When Pt replacing Ga in cubic GaAs (charge -2, spin 1/2, about Cs symmetry, nucleus: As with 4 Ga at 2.45 to 2.48 Å, 6.26 Å from the atom with the most spin, mean of 2 alike) is calculated with PBEsol on HSE06 geometries (remark: the isotropic part lacks core polarization; in a test radical the isotropic part was over 25% off the all-electron value), the isotropic ⁷⁵As hyperfine coupling a is 48.7 MHz and the axial ⁷⁵As hyperfine coupling b (A∥ = a + 2b) is 9.86 MHz.